Simulation summary

Within harmonic transition-state theory on rev-vdW-DF2, the surface reaction between Al(CH3)2* and RhCl(CO)2* giving Al(CH3)2Cl* and Rh(CO)2* on rhodium (111) (remark: this method missed its lab check on barriers) is found to have a 200 °C forward rate constant per site at unit coverages, log10(k/s⁻¹) of 8.7, a 300 °C forward rate constant per site at unit coverages, log10(k/s⁻¹) of 9.5, a 400 °C forward rate constant per site at unit coverages, log10(k/s⁻¹) of 10.0 and a lg(k_rev/s⁻¹) at 300 °C, site-normalised, unit coverages of 10.8.
wurtzite Al0.83Sc0.17N with Y on 16.7% of the cation sites (stress-free, one quasi-random Al32Sc8Y8N48 cell, lowest unconstrained path found for polarization reversal in 48 formula units) was studied in HSE06 on r2SCAN+rVV10 geometries, where its calculated band gap Eg (at the transition state) equals 3.87 eV.
Within GGA-PBEsol, S at the Σ13 (431)[-111] symmetric tilt grain boundary in fcc Cu (1.02 solute atoms per nm²) (remark: the same calculation in r2SCAN missed its lab check) is found to have a segregation energy at the most stable site, relative to the most stable site in bulk Cu (negative = bound) of -1.01 eV.
The reaction [C5H7O2]* + HfCp2Me2 → Me* + [C5H7O2]Hf(C5H5)2Me* (HfCp2Me2 = bis(cyclopentadienyl)dimethylhafnium) at a full inhibitor layer of acetylacetone (enol) (bound by Hacac + OH* → C5H7O2* + H2O; 3.3 per nm²) on amorphous HfO2 with 6.7×10¹⁴ OH/cm² (10 Pa gas pressure, 1.19 nm² cell) was studied in transition-state theory on r2SCAN+rVV10 (remark: not checked against measurements; a higher saddle may lie on the way; a product has no bond to the surface, and might desorb; an unconfirmed saddle; one patch of a glass that a learned potential made; the product can fall back, so it assumes a further step that takes 1 s; with estimated vibrations), where its log10 of the site-normalized net reaction rate in s⁻¹ at 150 °C, with competing channels neglected equals -17.8, its log10 of the site-normalized net reaction rate in s⁻¹ at 250 °C, with competing channels neglected equals -15.4 and its log10 of the site-normalized net reaction rate in s⁻¹ at 350 °C, with competing channels neglected equals -15.3.
wurtzite GaN containing 16.7 at.% lutetium relative to total cations ((0001) film, biaxial strain ε = +3%, one Ga40Lu8N48 quasirandom cell, no domain walls) was studied in DFT-LDA (remark: not checked against measurements), where its piezoelectric coefficient e33 equals 2.00 C/m2, its piezoelectric coefficient e31 equals -0.36 C/m2, its piezoelectric coefficient e15 equals -0.15 C/m2 and its effective thin-film piezoelectric coefficient e31,f equals -1.22 C/m2.
Within rev-vdW-DF2//r2SCAN+rVV10, tricarbonyl(2,3-dimethylbutadiene)ruthenium adsorbed on a full inhibitor layer of (dimethylamino)trimethylsilane (bound by SiMe3(NMe2) + H* → SiC3H9* + C2H7N; 0.7 per nm²) on methylated amorphous SiO2 (a model of SiOCH), with 2.8 Si-CH3 and 1.4 OH per nm² (1.45 nm² cell) (remark: not checked against measurements; one patch of a glass that a learned potential made; the slab may have a lower form) is found to have an adsorption energy for molecular (undissociated) adsorption, negative if favourable of -0.47 eV.
Within LAK on r2SCAN geometries, an O atom (bonded to 2 Ga and 1 Zn; 2.44 Å from the defect) at interstitial H (charge +1; as a hydroxyl; nearest metals In at 2.6 Å, Ga at 2.6 Å, In at 3.0 Å, Ga at 3.0 Å and Zn at 3.5 Å) in amorphous InGaZnO4 of low density (5.53 g/cm³) (remark: such values missed their lab check; a learned potential made the glass; includes a lasting rearrangement of the glass) is found to have a ¹⁷O quadrupole coupling C_Q (eQV_zz/h) of 4.64 MHz.
the bond scission of adsorbed CH3CH(CH3)C(CH3)CH3 that gives CH3C(CH3)C(CH3)CH3* and H* on ruthenium (10-11) was studied in optB88-vdW//rev-vdW-DF2 (remark: the same calculation in rev-vdW-DF2 missed its lab check), where its transition-state energy relative to the adsorbed reactant equals 0.02 eV.
an isolated Sc⁰–Ag⁰ atom pair (collision treated classically, repulsive wall only, lowest state found, as a function of relative translational energy) was studied in scalar-relativistic PBE0 (remark: not checked against measurements), where its momentum-transport cross section for collisions at 100 eV equals 4.04 Å², its momentum-transport cross section for collisions at 300 eV equals 2.48 Å², its momentum-transport cross section for collisions at 1000 eV equals 1.37 Å² and its momentum-transport cross section for collisions at 3000 eV equals 0.696 Å².
Within r2SCAN + harmonic transition-state theory, normal O site near the interface of an amorphous Al2O3 film on amorphous InGaZn4O7 (0.1 Å into the amorphous Al2O3 from interface 1, total charge +1, reaction: O-H → H on another O, sought towards the channel's middle) (remark: one path at one site in one model; only H's modes are counted; no tunnelling; not checked against measurements) is found to have a hydrogen/deuterium rate ratio of the forward reaction at 125 °C of 3.6, a hydrogen/deuterium rate ratio of the forward reaction at 400 °C of 2.3, a reverse H/D kinetic isotope effect at 125 °C of 3.7 and a reverse H/D kinetic isotope effect at 400 °C of 2.4.
Within r2SCAN ΔSCF on r2SCAN+rVV10 geometries, a surface Ru atom (bonded to 6 Al and 4 Ru, and to S of the adsorbate; 0.1 Å above the adsorbate-free surface's top heavy atom) beside reacted EtSH (split into C2H5S (on Ru) and H (on Ru)) on bare RuAl(110) surface (adsorption density 1.00 nm⁻²) (remark: its lab check passed, but had no case like this; other products may be lower) is found to have a Ru 3d5/2 binding energy shift relative to the substrate peak of 0.34 eV, a ΔBE_initial(Ru 3d5/2) vs. substrate peak of 0.39 eV and a ΔBE_final(Ru 3d5/2) vs. substrate peak of -0.05 eV.
Within r²SCAN, a •Si≡O_3 centre near the Si(001)/SiO2 interface (model 2) (2.6 Å into the amorphous SiO2 from interface 1, total charge 0, reaction: Si• + H2O → Si-OH + H) (remark: one path at one site in one model; not checked against measurements) is found to have a forward activation energy of 0.98 eV, an energy of the transition state relative to the final state of 1.39 eV and an energy of the final state relative to the initial state of -0.40 eV.
Within r2SCAN+rVV10, free-standing α-Al2O3 in the corundum structure (R-3c, (11-20) slab, thickness = 6 cation layers) (4.8 × 4.8 × 13.0 Å cell setting, bare surfaces, lateral lattice parameters relaxed, areas from the unrelaxed slab) (remark: not checked against measurements) is found to have a surface energy (mean of both faces) of 2.51 J m-2, an energy relative to the bulk α (corundum, R-3c) phase of 463.8 meV per cation and a magnitude of the vacuum-level step across the film of 0.00 eV.
monoclinic CuNbTe2 (P21/m) (DFT-r2SCAN optimised structure, b0 < a0 < c0) was studied in r2SCAN + Boltzmann transport with a constant relaxation time (remark: this method missed its lab check on Hall coefficients for a constant mean free path; so anisotropic that a polycrystal's value can lie far from the mean), where its direction-averaged initial slope dρ_H/dB of the ordinary Hall resistivity at 295 K (negative if electron-like) equals 2.90 ×10⁻¹⁰ m³/C.
Within harmonic transition-state theory on r2SCAN+rVV10//rev-vdW-DF2, the bond scission of adsorbed N2H4 that gives NH2NH* and H* on molybdenum (111) (remark: the same calculation in rev-vdW-DF2 missed its lab check on barriers) is found to have a log10 of the forward rate coefficient in s⁻¹ at 200 °C of 9.5, a log10 of the forward rate coefficient in s⁻¹ at 300 °C of 10.1, a log10 of the forward rate coefficient in s⁻¹ at 400 °C of 10.5, a lg(k_rev/s⁻¹) at 300 °C, site-normalised, unit coverages of -2.3 and a log10 of the probability of reaction per surface impingement from the gas at 300 °C of 0.0.
the gas-phase ion-pair dissociation e⁻ + CF3OCH3 → CH3OCF2⁺ + F⁻ + e⁻ (parent molecule: methyl trifluoromethyl ether) was studied in CCSD(T)//ωB97X-D3(BJ) (remark: not checked against measurements), where its minimum energy thermochemically required for the reaction at 0 K equals 9.34 eV.
the third TS in the Si-O bond-breaking reaction between HF2⁻(aq) and the SiO2 model cluster Si(OSiH3)2F-OSiH3 (3 further explicit waters, etchant at 1 mol/L, associative path; at this point: Si-O breaks) was studied in B3LYP-D4/C-PCM, where its d(Si–O) for the bond to the leaving group equals 2.713 Å and its magnitude of the imaginary wavenumber equals 52 cm-1.
The etch step (*Ge)(*GeH)(*Si)Si(OH) + HF(g) + H2O(g) → (*Ge)(*GeH)(*Si)SiF + H2O(g) + H2O(g) (HF replacing OH, with H2O as the proton's relay) on Si0.5Ge0.5(100), with OH on each dimer's Si and H on its Ge, on alternate sides of the row (at the Si that starts bonded to O at 1.66, Si at 2.36, Ge at 2.40 and Ge at 2.47 Å, whose 1.66 Å bond breaks, 1.22 nm² cell) was studied in r2SCAN+rVV10 (remark: one random arrangement of the alloy; the saddle covers only part of the step; so low a frequency is only rough), where its lower bound for the imaginary wavenumber at the transition state equals 104 cm-1.
the reaction of H3PO4 with the Si(OH)2O(SiH2O) ring (a cluster representing strained SiO2) in water that breaks the Si–O bond of Si(OH)2-O (3 additional explicit water molecules, 1 M etchant, associative pathway, not the lowest path found) was studied in PBE0-D3(BJ)/SMD//B3LYP-D4 (remark: this method missed its lab check), where its Gibbs energy of activation at 25 °C taken as the largest increase from the reactants or any preceding minimum equals 38.9 kJ mol⁻¹.
A substitutional Zn impurity at the Al site in w-AlN (most stable geometry for each charge state) was studied in r²SCAN (remark: not checked against measurements), where its relaxation volume ΔV_rel of the +1 charge state, Fermi energy at the valence band edge equals 3.7 Å3, its V_rel (q = +1, EF = CBM) equals 10.5 Å3, its dΔE_f/dε for (001) in-plane biaxial strain (positive in tension), q = +1, εF = 0 at the VBM equals -11 meV/%, its dE_f/dε for uniaxial stress ∥ [100] (ε > 0 in tension, q = +1, EF = E_VBM, min. over orientations) equals -40 meV/% and its max. dE_f/dε over orientations (uniaxial stress ∥ [100], tensile ε > 0, q = +1, EF = E_VBM) equals 14 meV/%.
Within r2SCAN ΔSCF, an In atom (neighbours O at 2.11, 2.12, 2.17, 2.20, 2.25 and 2.54 Å; nearest metal In at 3.21 Å; 2.58 Å from the defect) at interstitial H (charge +1; as a hydroxyl; nearest metals In at 2.6 Å, In at 2.6 Å, In at 2.6 Å, In at 3.1 Å and In at 3.5 Å) in amorphous In2O3 (remark: not checked against measurements; a learned potential made the glass; without the cell's charged background, about 0.2 eV higher per unit of positive charge) is found to have an In 3d chemical shift in binding energy, referenced to the average of all In sites in the defect-free film of 0.32 eV.
Within r²SCAN, the Si adatom on a MnP-type IrSi(011) surface whose outermost layer is silicon (most stable bulk-truncated termination) (remark: not checked against measurements; the perfect crystal would probably distort at 0 K; the crystal distorts easily, so it may depend on the cell; may not be converged with the cell's size) is found to have an effective formation energy (stoichiometric bulk reference, 300 °C) of 0.85 eV.
Within ωB97M-V/SMD//B3LYP-D4 with no outer waters, [CeF7]³⁻(aq) (capped octahedral, singlet) is found to have a lowest Wiberg index of any cerium–fluorine bond of 0.63 and a largest Wiberg index of any bond between cerium and fluorine of 0.68.
aqueous-phase scission of the silicon–tin bond in SiH3-SnH3 (a molecular model for SiGeSn) by the F⁻ ion (associative pathway, 3 additional explicit waters, etchant concentration 1 mol/L) was studied in DLPNO-CCSD(T)/CBS//B3LYP-D4 plus ωB97M-V/SMD solvation (remark: this method missed its lab check), where its Gibbs energy of activation at 25 °C taken as the largest increase from the reactants or any preceding minimum equals 68.7 kJ mol⁻¹ and its log10 k (Eyring, per bond, k in s⁻¹, 25 °C, 1 M etchant) equals 0.7.